Calculated properties

At the DFT (r2SCAN) level, TiV3S8 in Immm shows a volume of 18 Å³ per atom.
According to PBEsol+SOC, a neutral vacancy on the In sublattice (V_In) in ordered In0.25Al0.75P in Cm (supercell of 48 atoms) (remark: doubtful: the moment doesn't fit the electron count, so bands are partly filled on this k-mesh) has a net spin moment of the cell of 1.748 μB, a largest spin moment on one atom of 0.257 μB and a largest orbital moment on one atom, in size of 0.001 μB.
At the LAK level, CsHg2TlTe2Se2 in C2 shows an energy of formation of -0.4 eV per atom.
According to hybrid DFT (HSE06), Sc4CuAg3O8 in R-3m has a density of 5.274 g/cm³, a mean distance to the nearest neighbour of 2.037 Å, a lattice constant a of 6.454 Å, a lattice constant c of 18.20 Å, a mean distance from Cu to its 2 nearest neighbours of 1.898 Å and a mean distance from Ag to its 2 nearest neighbours of 2.053 Å.
According to DFT (r2SCAN), a neutral vacancy on the Al sublattice (V_Al) (site 3 of 5) in GaAl5N6 in Amm2 (supercell of 48 atoms) (remark: doubtful) has a net spin moment of the cell of 2.926 μB and a largest spin moment on one atom of 0.467 μB.
According to WC, a neutral vacancy on the Se sublattice (V_Se) in a sheet of ordered InSe0.5S0.5 (supercell of 32 atoms) has a calculated widest gap near the Fermi level of 1.098 eV and a calculated gap between filled and empty levels of 1.098 eV.
At the hybrid DFT (HSE06) level, BaLa2PdO5 in P4/mbm shows a calculated widest gap near the Fermi level of 4.373 eV and a calculated gap between filled and empty levels of 4.373 eV.
At the DFT (LDA) level, the (100) FePdP surface in P4/nmm (9.0 Å thin film) shows a density of states within about 0.2 eV of the Fermi level of 0.936 states/eV per atom, a spin polarisation near the Fermi level of -40.34 % and a largest spin moment on one atom of 1.922 μB.
According to DFT (r2SCAN), η-Ti3N2 has an energy of formation of -1.7 eV per atom.
At the hybrid DFT (HSE06) level, the (010) surface of ScCr2Te4 in C2/m (9.9 Å film) shows a net moment of 1.0 μB per atom.
According to DD-RSH-CAM, Ge substituting for N (6-fold site) in ZnHfN2 in P3m1 (1 in 18) has a net spin moment of the cell of 1 μB and a largest spin moment on one atom of 0.321 μB.
At the HSEsol level, the (11-20) K2CuIrH6 surface in P-3m1 (8.4 Å thin film) shows a calculated smallest direct gap of 2.576 eV.
At the rev-vdW-DF2 level, WAlO4 in C2/m shows a calculated widest gap near the Fermi level of 1.104 eV and a calculated gap between filled and empty levels of 1.104 eV.
According to DFT (LDA), La2Cu4GeSbP2 in I212121 (remark: doubtful: it includes the strain energy of another functional's geometry) has an energy of formation of -0.7 eV per atom.
According to hybrid DFT (HSE06), Cs2AlF5 in P4/mmm has a shear modulus (Hill average) of 14.94 GPa, a Young's modulus (Hill average) of 37.69 GPa, an elastic constant C11 of 47.34 GPa, an elastic constant C12 of 5.58 GPa, an elastic constant C13 of 16.75 GPa and an elastic constant C33 of 74.87 GPa.
At the DFT (PBEsol) level, the (100) surface of Cu2ZnO3 in Pmmn (5.9 Å film) shows a work function of 4.7 eV.
At the BEEF-vdW level, substitutional Mo on the Cr site (Mo_Cr) in CrRh7 in Fm-3m (1-in-4 replacement) shows a density of states within about 0.4 eV of the Fermi level of 1.226 states/eV per atom, a spin polarisation near the Fermi level of 14.16 % and a largest spin moment on one atom of 2.492 μB.
At the DFT (r2SCAN) level, substitutional Mn on the Co site (Mn_Co) in RhCo8S8 in I4/mmm (1-in-16 replacement) (remark: doubtful: the cells may be in different spin or electronic states, so their differences needn't come from the stated change) shows a substitution energy of -0.3 eV.
According to hybrid DFT (HSE06), a neutral Al-on-Sb antisite (Al_Sb) in In3AlP3Sb in Pm (32-atom simulation cell, with respect to the elemental phases) (remark: doubtful: it includes the strain energy of another functional's geometry) has a defect formation energy of 1.7 eV.
According to DFT (LDA), TiTa2Ru5Al2 in P4/mmm has a density of states within about 0.4 eV of the Fermi level of 0.447 states/eV per atom.
According to DFT (PBEsol), TiRh2Sn in I4/mmm has a volume of 15 Å³ per atom.
According to DFT (r2SCAN), the (11-20) surface of SrCu2Sn in P63/mmc (8.8 Å film) has a surface energy of 0.9 J/m².
According to DFT (r2SCAN), Cs4AcY3Te8 in C2/m has a hole mass (harmonic mean over directions) of 0.612 m_e and an energy of mixing from CsAcTe2 and CsYTe2 in the P63/mmc structure of 13.09 meV/atom.
According to DFT (PBEsol), Y4CuIn in P21/m has a density of states within about 0.4 eV of the Fermi level of 1.047 states/eV per atom.
According to r²SCAN+rVV10, substitutional Ga on the Pt site (Ga_Pt) (site 3 of 5) in Pt7Cu5 in C2 (1-in-21 replacement) (remark: doubtful: it includes the strain energy of another functional's geometry) has a substitution energy of -1.2 eV.
According to hybrid DFT (HSE06), substitutional Se on the Cl site (Se_Cl) in Eu2H3Cl in P-3m1 (1-in-4 replacement) has a calculated widest gap near the Fermi level of 0.938 eV, a calculated gap between filled and empty levels of 0.286 eV, a net spin moment of the cell of 55 μB and a largest spin moment on one atom of 6.789 μB.
At the rVV10 level, an atomically thin sheet of GeTiSe3 in R-3 (1L) (remark: doubtful: the cells may differ in a second way, such as a distortion that only some of them made, so their differences needn't come from the stated change) shows a cleavage energy of 0.4 J/m².
According to DFT (r2SCAN), the (11-20) Pd3Au2In2Sn surface in R3m (4.4 Å thin film) has a work function of 4.5 eV.
At the hybrid DFT (HSE06) level, substitutional Cu on the Zn site (Cu_Zn) in Ni3ZnC in Pm-3m (1-in-8 replacement) (remark: doubtful: it includes the strain energy of another functional's geometry) shows a substitution energy of 0.8 eV.
At the DFT (PBEsol) level, substitutional Ru on the vanadium site (Ru_V) (12-fold site) in V5Se4 in I4/m (1-in-15 replacement) shows a lattice constant a of 9.204 Å, a lattice constant c of 3.267 Å, a mean distance from the doped site to its 12 nearest neighbours of 2.675 Å and a change in volume per atom of 0.287 %.
According to HISS, the (100) ZrPd6Au2 surface in C2/m (4.2 Å thin film) has a density of states within about 0.2 eV of the Fermi level of 0.547 states/eV per atom.
At the hybrid DFT (HSE06) level, Sn2HgBi2 in P-1 shows a calculated band gap of 0.0 eV.